Calculated properties

clean TiN(100), Mo(CO)6 adsorbed on a full inhibitor layer of 2,2,6,6-tetramethyl-3,5-heptanedione (enol) (bound by Hthd → C11H19O2* + ½ H2; 1.7 per nm²), 1.78 nm² surface unit cell by r2SCAN+rVV10 (remark: its electronic state is in doubt) -> shortest O–H distance between the molecule and an inhibitor (O in the molecule, H in the inhibitor) 2.55 Å, Mo height of the precursor above the pristine layer's top heavy atom 2.0 Å, sum of the Bader net atomic charges over the adsorbed molecule -0.14 e
clean Cu(111) surface, full inhibitor layer of diethyl disulfide (bound by Et2S2 → 2 C2H5S*), 1.48 nm² surface unit cell, packing density 2.7 molecules/nm² by r2SCAN+rVV10 -> widest opening diameter with the most weakly bound molecule removed 2.7 Å, vdW surface coverage fraction 0.95, largest pinhole diameter 0.9 Å, average elevation of the molecules' outermost atoms above the surface 5.3 Å
amorphous SiO2 surface with an OH density of 4.1 nm⁻², reaction AlHMe2 → AlC2H6* + H* (AlHMe2 = hydridodimethylaluminium), surface cell area 1.45 nm², p = 10 Pa by transition-state theory on r2SCAN+rVV10 (remark: this method missed its lab check on sticking probabilities; one patch of a glass that a learned potential made; the slab has a lower form; with estimated vibrations) -> log10 of the pre-exponential factor for the reaction from the adsorbed state in s⁻¹ at 250 °C 12.4, log10 of the first-order rate constant for reaction of the adsorbed species, in s⁻¹, at 250 °C 1.4
clean Ru(0001) surface, tetrakis(dimethylamido)hafnium adsorbed on a full inhibitor layer of phenol (bound by phenol → C6H5O* + ½ H2; 2.5 per nm²), 1.57 nm² surface unit cell by r2SCAN+rVV10 (remark: not checked against measurements) -> non-dissociative adsorption energy (negative if bound) -0.93 eV
(2×1)-O/W(110) with 1/2 ML of O at 3-fold sites, reaction Ru(EtCp)2 → C14H17Ru* + H* (by C-H scission, on the surface's metal atoms; Ru(EtCp)2 = bis(ethylcyclopentadienyl)ruthenium) at a full inhibitor layer of (dimethylamino)trimethylsilane (bound by SiMe3(NMe2) → SiC3H9* + C2H6N*; 1.2 per nm²), surface cell area 1.70 nm², p = 10 Pa by transition-state theory on optB88-vdW//r2SCAN+rVV10 (remark: not checked against measurements; with estimated vibrations) -> Arrhenius activation energy at 250 °C, relative to the adsorbed state 1.50 eV, log10 of the first-order rate constant for reaction of the adsorbed species, in s⁻¹, at 250 °C -1.0, log10 of the rate constant of the reverse reaction in s⁻¹ at 250 °C 6.6, log10 of the fraction of impinging molecules that react at 250 °C -7.8
amorphous HfO2 surface with an OH density of 6.7 nm⁻², reaction C2F3O2* + H2O → CF3COOH + OH* at a full inhibitor layer of CF3COOH (bound by CF3COOH + OH* → C2O2F3* + H2O; 4.2 per nm²), surface cell area 1.19 nm², p = 10 Pa by transition-state theory on optB88-vdW//r2SCAN+rVV10 (remark: r2SCAN+rVV10 missed its lab check on layers' densities and losses; a higher saddle may lie on the way; an upper limit; one patch of a glass that a learned potential made; the loss may only thin the layer) -> base-10 logarithm of the per-site net rate in s⁻¹ at 150 °C, assuming no competing reactions -6.8, base-10 logarithm of the per-site net rate in s⁻¹ at 250 °C, assuming no competing reactions -3.7, base-10 logarithm of the per-site net rate in s⁻¹ at 350 °C, assuming no competing reactions -2.9, base-10 logarithm of the per-site net rate in s⁻¹ at 450 °C, assuming no competing reactions -2.4